Calculated properties

Within PBE, Ba2Mn2Sb2O [P63/mmc] (-1% uniaxial strain along [0001]) is found to have a density of states within about 0.4 eV of the Fermi energy of 0.348 states/eV per atom, a spin polarization around the Fermi energy of -22.26 %, a maximum spin magnetic moment on a single atom of 4.137 Bohr magnetons, an E_strained − E_unstrained of 0.549 meV/atom and a σ_uniaxial (tensile > 0) of -0.554 GPa. Mg3CdZn2Se6 [P3m1] was studied in MACE-MPA-0 (machine-learned potential), where its average volume per atom equals 26.5 A^3/atom.